Q: What does PBEsol give for cubic Zn₂AcCa (Fm3̄m)?
A: The net moment is 0.00 μB/atom.

Task: estimate the HSE06 with spin-orbit coupling result for monoclinic GaMg₂SbN₄ (Pc) (donors: 5, acceptors: 5, bias: 0.3).
Answer: calculated excess of its least direct gap over that gap 0.00 eV and density-of-states mass of the n side's electrons 0.25 mₑ

Q: What does DD-RSH-CAM with spin-orbit coupling give for CuPt-ordered Ga₀.₅Al₀.₅As?
A: The calculated excess of the least direct gap over the band gap by DD-RSH-CAM is 0.00 eV.

Task: estimate the r²SCAN result for orthorhombic MnWVB₄ (Imm2).
Answer: shear modulus 214 GPa and Young's modulus 511 GPa

Q: What does r²SCAN give for orthorhombic Y₂GeAs (Cmcm)?
A: The calculated band gap is 0.00 eV.

Task: estimate the HSE06+D3 result for trigonal Nd₂GeI₂ (P3̄m1).
Answer: density 6.07 g/cm³ and energy above competing phases -12 meV/atom

Task: estimate the QSGW with the vertex result for cubic RhBiTe (P2₁3).
Answer: band gap by QSGW with the vertex 0.36 eV and least direct gap by QSGW with the vertex 0.60 eV

Task: estimate the r²SCAN result for a fct PtFe(100) slab.
Answer: work function 4.51 eV

Q: What does Boltzmann equation in the hybrid HSE06 give for CaSnO3 (Pnma) (temperature: 300)?
A: The mean lattice thermal conductivity at 300 K by the Boltzmann equation in HSE06 is 6.67 W/(m K), the lattice thermal conductivity in its worst direction at 300 K by the Boltzmann equation in HSE06 is 6.27 W/(m K), the ratio of the best direction's lattice thermal conductivity to the worst's at 300 K by the Boltzmann equation in HSE06 is 1.11, the mean width of the phonons, as a share of their frequency, at 300 K by the Boltzmann equation in HSE06 is 2.06 % and the share of the lattice thermal conductivity that is tunnelling between modes at 300 K by the Boltzmann equation in HSE06 is 8.14 %.
When CaSnO3 (Pnma) is measured, the thermal conductivity is 0.03 W/(cm K) (337.4 K, specimen density 5.08 g/cm3, 0.57% water absorption, second run).

Task: estimate the r²SCAN result for hexagonal MgSc₂N (P6₃/mmc).
Answer: largest atomic moment 0.18 μB, magnetisation 0.00 T, size of the spin polarisation at Fermi level 0.00 % and lead of parallel spins over the best other order -4 meV per magnetic atom

Q: What does HSE06 give for Ba2SrTi2O7 (Fmm2)?
A: The energy of formation is -3.17 eV/atom.

Task: estimate the HSE06 result for tetragonal AlNdCaO₄ (I4mm).
Answer: lattice thermal conductivity in its best direction at 300 K by the Boltzmann equation in HSE06 7.42 W/(m K)

Task: estimate the r²SCAN result for an orthorhombic Th₅GeAs₄(105) slab (Immm).
Answer: surface energy 0.89 J/m2

Task: estimate the r²SCAN result for the (10-10) surface of CaZn4Se5 (P3m1).
Answer: surface energy 0.32 J/m2

Q: What does r²SCAN give for an orthorhombic Hf₃CN₂(105) slab (Immm)?
A: The surface energy is 2.03 J/m2.

Q: What does Meep, on r²SCAN+rVV10 with the gap of G0W0 from r²SCAN give for spinel Sn3N4 (Fd-3m) (gap: G0W0, wavelength: 193, period: 100, width: 30, height: 150)?
A: The wire-grid extinction ratio at 193 nm is 48.5 dB and the wire-grid transmittance at 193 nm is 16 %.